Calculated properties

Hf₃Nb₃Pd₂ [Immm] by SevenNet-l3i5 (machine-learned potential) -> E_f -0.30 eV atom⁻¹
NaIr₂ [Fd3̄m] by PBEsol -> E_f 0.40 eV atom⁻¹